First-principles data

| Crystal | Space group | Method | ΔH_f [eV atom⁻¹] |
|---|---|---|---|
| Zr₂SSeTe₂ | P3m1, trigonal | rVV10 | -1.17 |
| Pd₈SiGe₃ | I4mm, tetragonal | PET-OMat-S (machine-learned potential) | -0.52 |
| Ba₂Ni₃ | P3̄m1, trigonal | LDA | -0.08 |
| Pb₃Hg₂Se₅ | R3m, rhombohedral | PET-OMAD-S (machine-learned potential) | -0.25 |